First-principles data

- AgO3V [R3c]: DFT (r2SCAN) high-frequency dielectric constant ε∞ 6.94, min ω_opt(Γ) 80 cm^-1, ω_max(Γ) with LO–TO splitting 886 cm^-1, mean polar phonon frequency 195 cm^-1